Computed values

formula, space group, case, theory, remark, result
monoclinic Se2S, "C2, #5", -, PBE+D3(BJ), doubtful, ε∞ (isotropic average) 13.09; orientationally averaged refractive index in the long-wavelength limit 3.618
(11-20)-oriented hexagonal PbHCl surface, "P63/mmc, #194", t_film = 7.8 Å, DFT (r2SCAN), -, electron affinity 3.22 eV
WMoS3Se, P3m1, "neutral Se-on-S antisite (site 2 of 3), 24-atom cell, from the pure elements", DFT (LDA), doubtful: it includes the strain energy of another functional's geometry, formation energy 0.49 eV
monoclinic AlBN2, "Cm, #8", "S-for-N substitution (S_N) (site 5 of 6), site fraction 1/18", MACE-MPA-0 (machine-learned potential), doubtful: it includes the strain energy of another functional's geometry, substitution energy 2.15 eV
monoclinic Cd3Zn5S8, "Pm, #6", -, PET-OMat-S (machine-learned potential), -, incompressibility 61 GPa
Gd2O2Se, P-3m1, "(11-20) surface, 5.8 Å film", DFT-PBEsol, -, maximum local spin moment 6.776 Bohr magnetons
rhombohedral Cs2Tl2Cl3F3, "R3m, #160", -, DFT-PBE, -, hole effective mass mh* harmonically averaged over directions 1.081 m_e
(100)-oriented tetragonal RuNi2Si6 surface, "I4/mmm, #139", t_film = 7.8 Å, DFT-PBEsol, -, D(E) averaged from about 0.2 eV below to about 0.2 eV above EF 0.430 states/eV per atom
(010)-oriented monoclinic HfTiSiGe surface, "Pm, #6", t_film = 16.5 Å, DFT-PBEsol, -, WF 3.85 eV
(010)-oriented orthorhombic HfTiGe2 surface, "Amm2, #38", t_film = 7.6 Å, r2SCAN+rVV10, -, WF 3.94 eV
wurtzite InN, P63mc, "(11-20) surface, 5.3 Å film", RPBE, -, valence band maximum below the vacuum level 5.03 eV
trigonal Ta5MoN6, "P-31m, #162", "neutral Ta vacancy defect (Vac_Ta) (site 1 of 3), 36-atom simulation cell", DFT-PBE, -, average displacement of first-nearest-neighbor atoms away from the defect site 0.049 Å; maximum change in position of a host atom 0.157 Å
gallium nitride, -, "(110)-oriented film, ≈11 Å thick, Ga → In substitution at the outermost Ga sites", MS2, -, electron affinity 4.42 eV
(010)-oriented monoclinic PtNiGe2 surface, "P21/m, #11", t_film = 5.4 Å, DFT-PBEsol, -, D(E) averaged from about 0.2 eV below to about 0.2 eV above EF 0.521 states/eV per atom
MgSn2Ge3O6, -, sheet, DFT (r2SCAN), doubtful: the cell and its end members may not have kept one structure, enthalpy of mixing from the two-dimensional end members MgSn5O6 and MgGe5O6 of the same structure type 3.608 meV/atom
(11-20)-oriented rhombohedral CuAl3 surface, "R-3m, #166", t_film = 7.1 Å, DFT-PBE, -, mean nearest-neighbour (NN) spacing 2.611 Å; slab thickness between the outermost nuclei 5.606 Å; shortest interatomic contact 2.501 Å